Computed values

At the r2SCAN with semicore states level, an O atom (bonded to 2 Ga and 1 Zn at 1.83 to 1.94 Å) in am-InGaZnO4 (melt-quench model no. 4, without defects) (remark: such values missed their lab check; a learned potential made the glass) shows a C_Q(¹⁷O) of 6.10 MHz.